Calculated properties

HSE06 on r2SCAN geometries gives In-site Mg at the 30° P-core Shockley partial in indium phosphide (space group F-43m) (Burgers vector 1/6⟨112⟩, line along ⟨110⟩, glide plane (111), core structure: glide set, with its core atoms paired along the line, one defect per 16.7 Å of line) (remark: the same calculation in r2SCAN missed its lab check in Si; includes the potential of a charged line, which depends on the cell) a binding energy to the dislocation (positive = attractive) at a Fermi level 0.55 eV above the VBM of 0.41 eV and a binding energy to the dislocation (positive = attractive) at a Fermi level 1.29 eV above the VBM of 0.41 eV.
DFT (r2SCAN) gives Hf on Si's site at the 90° Shockley partial in Si (space group Fd-3m) (Burgers vector 1/6⟨112⟩, line along ⟨110⟩, glide plane (111), core structure: glide set, with the single-period reconstruction, one defect per 15.4 Å of line) (remark: this method missed its lab check) a binding energy to the dislocation in charge state 0 (positive = attractive) of 1.77 eV.
RPBE on PBEsol geometries gives substitutional Ge on the Pt site at the 1/2⟨110⟩ 60° dislocation in platinum (space group Fm-3m) (b = 1/2⟨110⟩, ξ ∥ ⟨110⟩, (111) glide plane, defect repeated periodically every 8.3 Å along the line) (remark: the same calculation in r2SCAN missed its lab check in other metals) a defect–dislocation interaction energy, with attraction counted as positive of 0.61 eV.
DFT (r2SCAN) gives Ni interstitial at the As core of the vacancy-type Frank partial in gallium arsenide (space group F-43m) (b = 1/3⟨111⟩, ξ = ⟨110⟩, SF plane (111), best core geometry from the search, supercell length 16.0 Å per defect along the line) (remark: this method missed its lab check in Si; the clean core has a lower form, which was corrected for; includes the potential of a charged line, which depends on the cell) a binding energy to the dislocation (positive = attractive) for a mid-gap Fermi level, charge state +1 at the core and 0 in the bulk of 1.15 eV and a binding energy to the dislocation in charge state +1 (positive = attractive) of 1.46 eV.
HSE06 on r2SCAN geometries predicts that substitutional Sn on the Si site at a pure-edge threading dislocation (b = a) in silicon carbide (space group P63mc) (polytype 4H, 1/3⟨11-20⟩(1-100) slip system, ξ = [0001], minimum-energy core among those found, linear defect density of 1 per 10.1 Å) (remark: the same calculation in r2SCAN missed its lab check in Si; may not be converged with the cell's size; a better reconstructed core would probably bind less) has a binding energy to the dislocation (positive = attractive) at a Fermi level 0.97 eV above the VBM of 2.40 eV and a binding energy to the dislocation (positive = attractive) at a Fermi level 1.89 eV above the VBM of 2.40 eV.
DFT (r2SCAN) predicts that S-site N at the 30° Zn-core Shockley partial in zinc sulphide (space group F-43m) (Burgers vector 1/6⟨112⟩, line along ⟨110⟩, glide plane (111), core structure: glide set, unreconstructed, one defect per 15.2 Å of line) (remark: this method missed its lab check in Si; includes the potential of a charged line, which depends on the cell) has a binding energy to the dislocation in charge state -1 (positive = attractive) of 0.86 eV.
DFT (r2SCAN) predicts that Ge-site Fe impurity at the 90-degree Shockley partial dislocation in germanium (space group Fd-3m) (Burgers vector 1/6⟨112⟩, line along ⟨110⟩, glide plane (111), core structure: glide set, with the double-period reconstruction, one defect per 16.1 Å of line) (remark: this method missed its lab check in Si) has a binding energy to the dislocation (positive = attractive) at a Fermi level 0.02 eV above the VBM of 0.69 eV and a binding energy to the dislocation (positive = attractive) at a Fermi level 0.24 eV above the VBM of 0.71 eV.
r2SCAN on PBEsol geometries gives Sn replacing W at a ⟨100⟩ dislocation of edge character in tungsten (space group Im-3m) (b = ⟨100⟩, ξ ∥ ⟨011⟩, (011) glide plane, defect repeated periodically every 8.9 Å along the line) (remark: this method missed its lab check) a defect–dislocation interaction energy, with attraction counted as positive of 1.76 eV.
dielectric-dependent r2SCAN hybrid on r2SCAN geometries predicts that Al-site Ti at an a+c mixed threading dislocation (TMD) in aluminum nitride (space group P63mc) (slip vector 1/3⟨11-23⟩, slip plane (1-100), line sense [0001], minimum-energy core found, single defect in a cell 10.0 Å long along the line) (remark: the same calculation in r2SCAN missed its lab check in Si; may not be converged with the cell's size) has a binding energy to the dislocation in charge state +1 (positive = attractive) of 1.00 eV.
DFT (r2SCAN) predicts that the N vacancy at the perfect basal screw dislocation in GaN (space group P63mc) (Burgers vector 1/3⟨11-20⟩, line along ⟨11-20⟩, core structure: shuffle set, in the middle of a six-membered ring, one defect per 12.7 Å of line) (remark: this method missed its lab check in Si; the core shifts or is rebuilt, so it depends on the defects' spacing) has a binding energy to the dislocation in charge state +1 (positive = attractive) of 1.81 eV.
DFT (r2SCAN) predicts that B-site Fe at the 30° As-core Shockley partial in boron arsenide (space group F-43m) (Burgers vector 1/6⟨112⟩, line along ⟨110⟩, glide plane (111), core structure: glide set, with its core atoms paired along the line, one defect per 13.5 Å of line) (remark: this method missed its lab check in Si; the core shifts or is rebuilt, so it depends on the defects' spacing; includes the potential of a charged line, which depends on the cell) has a binding energy to the dislocation (positive = attractive) at a Fermi level 0.11 eV above the VBM of 1.08 eV and a binding energy to the dislocation (positive = attractive) at a Fermi level 0.7 eV above the VBM of 1.68 eV.
HSE06 on r2SCAN geometries predicts that Cu_i at the Se-terminated core of the 30° Shockley partial in zinc selenide (space group F-43m) (dislocation with b = 1/6⟨112⟩ and u = ⟨110⟩ on the (111) slip plane, lowest-energy core found, one defect per 16.0 Å of dislocation) (remark: the same calculation in r2SCAN missed its lab check in Si; includes the potential of a charged line, which depends on the cell) has a binding energy to the dislocation (positive = attractive) at a Fermi level 1.03 eV above the VBM of 1.53 eV and a binding energy to the dislocation (positive = attractive) at a Fermi level 2.31 eV above the VBM of 1.53 eV.
r2SCAN on PBEsol geometries predicts that interstitial He at the 60° dislocation with Burgers vector b = 1/2⟨110⟩ in copper (space group Fm-3m) (b = 1/2⟨110⟩, ξ ∥ ⟨110⟩, (111) glide plane, defect repeated periodically every 7.6 Å along the line) (remark: this method missed its lab check) has a defect–dislocation interaction energy, with attraction counted as positive of 0.91 eV.
DFT (r2SCAN) predicts that substitutional Te on the Sb site at the Sb-core 30° Shockley partial in aluminum antimonide (space group F-43m) (Burgers vector 1/6⟨112⟩, line along ⟨110⟩, glide plane (111), core structure: glide set, with its core atoms paired along the line, one defect per 17.5 Å of line) (remark: this method missed its lab check in Si; the core shifts or is rebuilt, so it depends on the defects' spacing; includes the potential of a charged line, which depends on the cell) has a binding energy to the dislocation (positive = attractive) at a Fermi level 0.14 eV above the VBM of -0.04 eV and a binding energy to the dislocation (positive = attractive) at a Fermi level 0.78 eV above the VBM of 1.06 eV.
DFT (r2SCAN) predicts that Al on C's site at the 30° Shockley partial in C (space group Fd-3m) (Burgers vector 1/6⟨112⟩, line along ⟨110⟩, glide plane (111), core structure: glide set, with its core atoms paired along the line, one defect per 10.1 Å of line) (remark: this method missed its lab check in Si) has a binding energy to the dislocation in charge state -1 (positive = attractive) of 2.35 eV, a binding energy to the dislocation in charge state +1 (positive = attractive) of 2.85 eV and a binding energy to the dislocation in charge state 0 (positive = attractive) of 2.64 eV.
r2SCAN on RPBE geometries predicts that bismuth solute on a cobalt site at an edge ⟨a⟩ dislocation on the basal plane of cobalt (space group P63/mmc) (b = 1/3⟨11-20⟩, ξ ∥ ⟨1-100⟩, gliding on (0001), periodic images of the defect 8.7 Å apart along the line) (remark: this method missed its lab check in other metals; this method wrongly puts fcc cobalt below hcp) has a defect–dislocation interaction energy, with attraction counted as positive of 0.50 eV.
DFT (r2SCAN) gives substitutional Cd on the Zn site at the Zn-core 30° Shockley partial in zinc telluride (space group F-43m) (Burgers vector 1/6⟨112⟩, line along ⟨110⟩, glide plane (111), core structure: glide set, unreconstructed, one defect per 17.3 Å of line) (remark: this method missed its lab check in Si) a binding energy to the dislocation (positive = attractive) at a Fermi level 0.44 eV above the VBM of 0.11 eV and a binding energy to the dislocation (positive = attractive) at a Fermi level 1.04 eV above the VBM of 0.14 eV.
DFT (PBEsol) predicts that C interstitial at a prismatic ⟨a⟩ edge dislocation in zirconium (space group P63/mmc) (Burgers vector b = 1/3⟨11-20⟩, dislocation line ∥ [0001], glide plane (1-100), defect spacing along the line 10.2 Å) (remark: the same calculation in r2SCAN missed its lab check in other metals) has a defect–dislocation interaction energy, with attraction counted as positive of 0.16 eV.
dielectric-dependent r2SCAN hybrid on r2SCAN geometries gives Zn-site Na at an a+c mixed threading dislocation (TMD) in zinc oxide (space group P63mc) (slip vector 1/3⟨11-23⟩, slip plane (1-100), line sense [0001], minimum-energy core found, single defect in a cell 10.4 Å long along the line) (remark: the same calculation in r2SCAN missed its lab check in Si; may not be converged with the cell's size) a binding energy to the dislocation in charge state -1 (positive = attractive) of 0.79 eV.